First-principles data

With N12, we obtain for a Cr dopant on a Nb site (CrNb) (site 1 of 3) in Nb₃MoAl₂C₂ (space group P3m1) (1 out of 12) a substitution energy of 1.21 eV.
Calculations on a Co dopant on a Rh site (CoRh) (9-fold site) in Rh₂Al₅ (space group P6₃/mmc) (1 out of 8) with SevenNet-l3i5 (machine-learned potential) yield a substitution energy of 0.64 eV.
Calculations on an In dopant on a Ga site (InGa) in AgCuGa (space group P6̄m2) (1 out of 12) with PET-MAD-S 1.6 (machine-learned potential) yield a substitution energy of 0.29 eV.
Calculations on an I dopant on a Se site (ISe) in NiAs-type titanium monoselenide (1 out of 18) with r²SCAN yield a substitution energy of 2.34 eV.